Q: What does SevenNet-0 (machine-learned potential) give for F_O (site 2 of 8) in Ga₃AlSiO₈ (Cm, monoclinic) (1 in 16)?
A: The substitution energy is 0.72 eV.

Q: What does r2SCAN+D3(BJ) give for Sr_Cs in Cs₂PdI₂Cl₄ (I4/mmm, tetragonal) (1 in 8) (remark: doubtful: it includes the strain energy of another functional's geometry)?
A: The substitution energy is -1.68 eV.

Q: What does rVV10 give for In_Sc (8-fold site) in Sc₅Si₃ (P6₃/mcm, hexagonal) (1 in 30) (remark: doubtful: it includes the strain energy of another functional's geometry)?
A: The substitution energy is 1.75 eV.

Q: What does r2SCAN give for Ta_Mo (site 2 of 2) in MoN (P6₃/mmc, hexagonal) (1 in 16)?
A: The substitution energy is -1.92 eV.

Q: What does r2SCAN give for Te substituting for Cd in CdIn2O4 (I41/amd) (1 in 4) (remark: doubtful)?
A: The substitution energy is 3.30 eV.

Task: estimate the HSE06 result for Pb_Ir in Ca₅Ir₃O₁₂ (P6̄2m, hexagonal) (1 in 6).
Answer: substitution energy 0.15 eV

Task: estimate the r2SCAN result for Zr substituting for Ti in Ti2NbSi2 (P4/mbm) (1 in 12).
Answer: substitution energy 0.01 eV

Task: estimate the SevenNet-0 (machine-learned potential) result for La_Y (next to 6 Zn) in YZnSn (P6₃/mmc, hexagonal) (1 in 12).
Answer: substitution energy -0.05 eV

Q: What does r2SCAN give for Zn_Al (next to 10 Al) in LaMnAl₁₁ (P1̄, triclinic) (1 in 22)?
A: The substitution energy is -0.13 eV.

Task: estimate the PBEsol result for In_Cd in Mg₂CdHgSe₄ (P3m1, trigonal) (1 in 4).
Answer: substitution energy 0.69 eV

Task: estimate the PBEsol result for Sn substituting for Pt in PtN2 (Pa-3) (1 in 8).
Answer: substitution energy 0.53 eV

Task: estimate the PBEsol result for Hg substituting for In in InBi (P-6m2) (1 in 18) (remark: doubtful).
Answer: substitution energy 0.01 eV